{"compound": "Mo3Se2S4", "space_group": "Amm2", "method": "r2SCAN+rVV10", "volume [Å³ per atom]": 20.9}
{"compound": "NaY(CN2)2", "space_group": "R-3m", "method": "DFT (PBEsol)", "volume [Å³ per atom]": 14.2}
{"compound": "BaTi2Nb2O6", "space_group": "P4/mmm", "method": "r2SCAN+rVV10", "volume [Å³ per atom]": 12.4}
{"compound": "Y2WRuB4", "space_group": "Pmn2_1", "method": "DFT (PBE)", "volume [Å³ per atom]": 12.9}
{"compound": "ThIrAl", "space_group": "P-62m", "method": "DFT (r2SCAN)", "volume [Å³ per atom]": 20.6}
{"compound": "Li4Ba3SrF12", "space_group": "Im-3m", "method": "DFT (PBEsol)", "volume [Å³ per atom]": 12.1}
{"compound": "AgHgAuS2", "space_group": "P21/m", "method": "r2SCAN+rVV10", "volume [Å³ per atom]": 22.9}
{"compound": "CuFeGa2Te4", "space_group": "P3m1", "method": "r2SCAN+rVV10", "volume [Å³ per atom]": 27.8}